DFT results

monoclinic CdNbOF₅·4H₂O (space group P2₁) by r²SCAN+U+rVV10 -> calculated VBM–CBM gap 4.3 eV